DFT results

PBE+U run on chromium oxide Cr3O8 [P-1, triclinic] (remark: the magnetic order is undecided) finished: net magnetic moment μ = 0.00 μ_B/atom
r²SCAN+U+rVV10 run on LuTiO3 [Pnma] finished: net magnetic moment μ = 0.20 μ_B/atom
r²SCAN+rVV10 run on cesium tin iodide Cs3Sn2I9 [R3m, rhombohedral] finished: net magnetic moment μ = 0.00 μ_B/atom
r²SCAN+rVV10 run on RuOI2 [Immm, orthorhombic] finished: net magnetic moment μ = 0.00 μ_B/atom
r2SCAN run on lithium beryllium oxide Li2BeO2 [Fdd2, orthorhombic] finished: net magnetic moment μ = 0.00 μ_B/atom
r²SCAN+D4 run on LiBr·H2O [P2, monoclinic] finished: net magnetic moment μ = 0.00 μ_B/atom
r²SCAN+U run on cesium cobalt chloride Cs3CoCl5 [I4/mcm, tetragonal] (remark: the magnetic order is undecided) finished: net magnetic moment μ = 0.33 μ_B/atom
r2SCAN run on Sr2MnFeSn2 intermetallic [P4/nmm, tetragonal] finished: net magnetic moment μ = 0.00 μ_B/atom
r²SCAN+rVV10 run on rubidium gold uranium selenide RbAuUSe3 [Cmcm, orthorhombic] (remark: the magnetic order is undecided) finished: net magnetic moment μ = 0.33 μ_B/atom
r²SCAN+U run on chromium molybdenum chloride CrMoCl6 [R3, rhombohedral] finished: net magnetic moment μ = 0.00 μ_B/atom
r2SCAN run on actinium ruthenium antimonide AcRu4Sb12 [Im-3, cubic] finished: net magnetic moment μ = 0.00 μ_B/atom
r2SCAN run on chromium rhenium boride CrReB [Ima2, orthorhombic] finished: net magnetic moment μ = 0.00 μ_B/atom
r²SCAN+U run on lead manganese chromium oxide Pb2Mn2CrO9 [P-1, triclinic] (remark: the magnetic order is undecided) finished: net magnetic moment μ = 0.43 μ_B/atom
r2SCAN run on cesium thallium fluoride CsTl4F5 [I4/mmm, tetragonal] finished: net magnetic moment μ = 0.00 μ_B/atom
r2SCAN run on CuB3As2S2 [Pmn2_1, orthorhombic] finished: net magnetic moment μ = 0.00 μ_B/atom
r²SCAN+U run on cesium cobalt vanadium fluoride CsCoVF6 [Imma, orthorhombic] finished: net magnetic moment μ = 0.11 μ_B/atom